{"formula": "fluorine-passivated α-Al2O3(0001) with 15.3 fluorine atoms per nm²", "case": "reaction AlCl2* + F* → Al vacancy + AlFCl2(g) at a top Al atom (originally bonded to 3 O and 3 F), 1.37 nm² cell", "xc": "r²SCAN+rVV10", "remark": "not checked against measurements; a state may be metastable", "energy change on desorption of the etch product [eV]": 2.80}
{"formula": "amorphous-phase HfO2, θ(F) = 6.7 nm⁻²", "case": "reaction Hf(HCOO)4* → Hf vacancy + Hf(HCOO)4(g) at a top Hf atom (originally bonded to 5 F and 1 O), 1.19 nm² cell", "xc": "ωB97M-V//r²SCAN+rVV10", "remark": "not checked against measurements; a state may be metastable; one patch of a glass that a learned potential made; the surface is metastable, as it has a lower form", "energy change on desorption of the etch product [eV]": 5.63}
{"formula": "α-AlF3 (11-20)", "case": "reaction AlCl* + 2 F* → Al vacancy + AlF2Cl(g) at a top Al atom (originally bonded to 5 F), 1.39 nm² cell", "xc": "RPBE//r²SCAN+rVV10", "remark": "not checked against measurements", "energy change on desorption of the etch product [eV]": 2.06}
{"formula": "clean β-Ga2O3(010) surface", "case": "reaction Ga(Me2amd)3* + 3 H* (on O) → Ga vacancy holding 3 H + Ga(Me2amd)3(g) (Me2amd = N,N'-dimethylacetamidinate) at a top Ga atom (originally bonded to 3 O), 1.37 nm² cell", "xc": "HSE06-D3(BJ)//r²SCAN+rVV10", "remark": "not checked against measurements; a state may be metastable; crowded by its periodic images; the surface is metastable, as it has a lower form", "energy change on desorption of the etch product [eV]": 4.93}
{"formula": "InF3(01-12)", "case": "reaction In(acac)* + 2 F* → In vacancy + InF2(acac)(g) at a top In atom (originally bonded to 6 F), 1.17 nm² cell", "xc": "RPBE//r²SCAN+rVV10", "remark": "not checked against measurements", "energy change on desorption of the etch product [eV]": 2.34}